Crystal & Space group & Method & Remark & Structural energy difference ΔE relative to the bcc phase [meV/atom] \\
\hline
Xe (xenon) & P6$_3$/mmc, no. 194 & PET-OMat-S+D3(BJ) (machine-learned potential) & - & -5.72 \\
hcp vanadium & - & EAM (force field) & doubtful: it relaxed to a cell whose proportions differ from the given one's by over 8% & 157.6 \\
hcp molybdenum & - & MACE-MPA-0 (machine-learned potential) & - & 431.5 \\